[r2SCAN ΔSCF on r2SCAN+rVV10 geometries] (101) surface of α-cristobalite SiO2 with a single-silanol density of 4.9 nm⁻², C atom (in C4H13N2O3Si; bonded to 3 H and N; one of 4 alike) of the adsorbed product of the step O-SiH(NMe2)2* + O3 → O-Si(NMe2)2(OOOH)* (earlier: SiH(NMe2)3 binds at O-H and loses NMe2 as HNMe2), surface coverage 0.61 nm⁻² (remark: its lab check passed, but had no case like this; the product may have lower forms): binding energy Eb of the carbon 1s level with respect to the vacuum level of the surface without adsorbates (calibrated to one measured line) = 291.17 eV
[HSE06 ΔSCF on r2SCAN+rVV10 geometries] hydroxylated m-HfO2(-111) with 2.3 terminal OH, 2.3 bridging OH and 2.3 H2O per nm², C atom (in C2H6In; bonded to 3 H and In; one of 2 alike) of the adsorbed product of the step O-H* + InMe3 → O-InMe2* + CH4, surface coverage 0.76 nm⁻² (remark: its lab check passed, but had no case like this; the product may have lower forms): binding energy Eb of the carbon 1s level with respect to the vacuum level of the surface without adsorbates (calibrated to one measured line) = 288.81 eV
[r2SCAN ΔSCF on r2SCAN+rVV10 geometries] bare Mo(110), C atom (in C4H12N2Ti; bonded to 3 H and N; C-N 1.46 Å; one of 3 alike) of the adsorbed product of the step Ti(NMe2)3* → Ti(NMe2)2* + NMe2* (earlier: Ti(NMe2)4 dissociates at its bond to NMe2), coverage 0.89 per nm² (remark: its lab check passed, but had no case like this; the product may have lower forms): binding energy of the C 1s photoemission line (zero at the Fermi level, calibrated using one measured line) = 285.55 eV
[r2SCAN ΔSCF on r2SCAN+rVV10 geometries] β-Si3N4 (0001) with surface densities of 6.0 nm⁻² for NH2 and 6.0 nm⁻² for NH, C atom (in a molecule with no bond to the surface; bonded to 3 H and C) of intact adsorbed Si(nPr)(OMe)3, surface coverage 0.67 nm⁻² (remark: its lab check passed, but had no case like this): binding energy Eb of the carbon 1s level with respect to the vacuum level of the surface without adsorbates (calibrated to one measured line) = 289.37 eV
[HSE06 ΔSCF on r2SCAN+rVV10 geometries] uncovered (100) face of Si0.5Ge0.5, reconstructed into asymmetric dimers with primitive (2×2) periodicity, C atom (bonded to 2 F and C, and to Si of the surface) of intact adsorbed hexafluorobutadiene, surface coverage 0.82 nm⁻² (remark: its lab check passed, but had no case like this; one random arrangement of the alloy): binding energy Eb of the carbon 1s level with respect to the vacuum level of the surface without adsorbates (calibrated to one measured line) = 293.66 eV
[PBEsol ΔSCF on r2SCAN+rVV10 geometries] AlN(0001) with 0.75 F per top-layer Al atom, C atom (bonded to 2 H, C and Zn, and to Al of the surface; C-C 1.55 Å, C-Zn 1.98 Å, C-surface Al 2.27 Å) of intact adsorbed ZnEt2, surface coverage 1.00 nm⁻² (remark: its lab check passed, but had no case like this; the slab has an unscreened polarization field; the slab's own field lowers the top's lines by roughly 0.55 eV against the substrate's; at best metastable, as a reacted form is lower; a bond of the surface opens): binding energy Eb of the carbon 1s level with respect to the vacuum level of the surface without adsorbates (calibrated to one measured line) = 291.06 eV
[PBEsol ΔSCF on r2SCAN+rVV10 geometries] hydroxylated α-Al2O3(0001) slab carrying 15.3 bridging OH groups per square nanometer of surface, C atom (in C4H10AlO2; bonded to 3 H and O) of the adsorbed product of the step O-AlMe(OiPr)* + H2O2 → O-Al(OMe)(OiPr)* + H2O (earlier: AlMe2(OiPr) monomer binds at O-H and loses Me as CH4), surface coverage 0.73 nm⁻² (remark: its lab check passed, but had no case like this; the product may have lower forms): binding energy Eb of the carbon 1s level with respect to the vacuum level of the surface without adsorbates (calibrated to one measured line) = 290.17 eV
[PBEsol ΔSCF on r2SCAN+rVV10 geometries] bare InP(110), C atom (bonded to 3 H and N; one of 2 alike) of intact adsorbed SiMe3(NMe2), coverage 0.68 per nm² (remark: its lab check passed, but had no case like this): binding energy Eb of the carbon 1s level with respect to the vacuum level of the surface without adsorbates (calibrated to one measured line) = 290.47 eV
[HSE06 ΔSCF on r2SCAN+rVV10 geometries] F-terminated Si(100)-(2×1) (one F per dimer atom), C atom (bonded to 3 H and Al; C-Al 1.95 Å) of intact adsorbed AlMe3, surface coverage 0.85 nm⁻² (remark: its lab check passed, but had no case like this; at best metastable, as a reacted form is lower): binding energy Eb of the carbon 1s level with respect to the vacuum level of the surface without adsorbates (calibrated to one measured line) = 288.46 eV
[PBEsol ΔSCF on r2SCAN+rVV10 geometries] W(110) (clean surface), C atom (bonded to H, 2 C and Mo; C-C 1.39 to 1.42 Å, C-Mo 2.42 Å; one of 5 alike) of intact adsorbed Mo(C6H6)2, surface coverage 0.88 nm⁻² (remark: its lab check passed, but had no case like this; partly dissociated, with a bond stretched by over 18%; a charge-transfer final state, so the main line may lie higher): binding energy of the C 1s photoemission line (zero at the Fermi level, calibrated using one measured line) = 285.08 eV
[HSE06 ΔSCF on r2SCAN+rVV10 geometries] hydroxylated hexagonal (wurtzite) ZnO(10-10) with terminal OH at 3.0, bridging OH at 3.0 and H2O at 3.0 per nm², C atom (in C6H18HfN3; bonded to 3 H and N; one of 6 alike) of the adsorbed product of the step O-H* + Hf(NMe2)4 → O-Hf(NMe2)3* + HNMe2, surface coverage 0.75 nm⁻² (remark: its lab check passed, but had no case like this; the product may have lower forms): binding energy Eb of the carbon 1s level with respect to the vacuum level of the surface without adsorbates (calibrated to one measured line) = 289.99 eV
[PBEsol ΔSCF on r2SCAN+rVV10 geometries] pristine Cu2O(111), C atom (in CH3; bonded to 3 H, and to O of the surface; one of 2 alike) of reacted AlMe3 (split into CH3Al (on O), CH3 (on O) and CH3CuO (with CuO from the slab, with no bond to the surface)), surface coverage 0.81 nm⁻² (remark: its lab check passed, but had no case like this; another termination may be more stable; the surface is metastable, as it has a lower form; includes a rearrangement of the slab; other products may be lower; less sure, as electrons probably drifted into a level that the hole pulls down): binding energy Eb of the carbon 1s level with respect to the vacuum level of the surface without adsorbates (calibrated to one measured line) = 291.12 eV